Computed values

TiIrZn (112̄0) surface (P3̄m1) by r2SCAN meta-GGA => surface energy 1.88 J/m2
InAsS4 (I-4), (001) surface by r2SCAN+rVV10 => surface energy 0.41 J/m2
Zr8Sn4CN3 (P-3m1), (10-10) surface by r2SCAN meta-GGA => surface energy 1.34 J/m2
Ni5ZrO4(BO3)2 (Pnma), (110) surface by r2SCAN+U => surface energy 1.16 J/m2
CuAlSeS (110) surface (I2₁2₁2₁) by r2SCAN+rVV10 => surface energy 0.68 J/m2
Gd₃Pd₄Si₄ (011) surface (Immm) by r2SCAN+rVV10 => surface energy 1.73 J/m2
SrCaMg(BO₃)₂ (201) surface (Cm) by r2SCAN meta-GGA => surface energy 0.97 J/m2
Ag₅Au₄Zn₂ (001) surface (P2/m) by r2SCAN meta-GGA => surface energy 0.94 J/m2
SrPd₂Pt₃ (112̄0) surface (P6/mmm) by r2SCAN meta-GGA => surface energy 1.62 J/m2
Ga2TeS2 (Cc), (110) surface by r2SCAN+rVV10 => surface energy 0.42 J/m2
Sc₅C (100) surface (C2/m) by r2SCAN meta-GGA => surface energy 1.25 J/m2
pyrochlore Gd₂Mo₂O₇ (111) surface by r2SCAN meta-GGA => surface energy 1.12 J/m2
PdCd3 (I4/mmm), (112) surface by r2SCAN meta-GGA => surface energy 0.74 J/m2
Li2GeN2 (I-42d), (112) surface by r2SCAN meta-GGA (remark: may be polar) => surface energy 1.63 J/m2
HgZnS₂ (112̄0) surface (R3m) by r2SCAN meta-GGA => surface energy 0.29 J/m2
CoTi₂S₄ (311̄) surface (C2/m) by r2SCAN meta-GGA => surface energy 0.64 J/m2
Mg₁₆Sn₈Ge₈AsP₃₁ (012̄) surface (P1) by r2SCAN meta-GGA (remark: may be polar) => surface energy 0.91 J/m2
zinc-blende BeSe (F-43m), (110) surface by r2SCAN+rVV10 => surface energy 0.72 J/m2
Pd20Te7 (R-3), (11-20) surface by r2SCAN+rVV10 (remark: perhaps lowered by a distortion) => surface energy 1.08 J/m2
Sr24Hf5WO36 (P-3), (2-10) surface by r2SCAN meta-GGA => surface energy 0.85 J/m2
MAX-phase niobium gallium carbide (101̄1) surface by DFT (PBEsol) => surface energy 2.44 J/m2
Mg₁₆Sn₈Ge₈P₃₁N (011) surface (P1) by r2SCAN meta-GGA (remark: may be polar) => surface energy 0.88 J/m2
Ta₇Ru₆B₈ (123̄1) surface (P6/m) by r2SCAN+rVV10 => surface energy 3.26 J/m2
Cu2CdSiTe3Se (Cm), (001) surface by r2SCAN+rVV10 (remark: may be polar) => surface energy 0.75 J/m2
Be₈Sn₇SiAs₁₂P₄ (121̄) surface (P1) by r2SCAN meta-GGA => surface energy 0.91 J/m2
Ca2Ni9Ga (Cmmm), (111) surface by r2SCAN meta-GGA => surface energy 1.75 J/m2
TlCu4Te3 (P4/mmm), (101) surface by r2SCAN meta-GGA => surface energy 0.20 J/m2
Zn₇BeIn₈Al₈O₃₂ (001) surface (Fmm2) by r2SCAN meta-GGA => surface energy 1.31 J/m2
Y2ScRu (Pnma), (111) surface by r2SCAN meta-GGA => surface energy 1.22 J/m2
low quartz (silica), (011̄1) facet by r2SCAN meta-GGA => surface energy 1.26 J/m2; vs experiment: SiO2 (quartz, P3121): mean surface energy 0.78 J/m² (powder)
MgZn₄Te₅ (100) surface (I4̄m2) by r2SCAN+rVV10 => surface energy 0.44 J/m2
Ca₂Ir (331) surface (Fm3̄m) by r2SCAN meta-GGA => surface energy 0.75 J/m2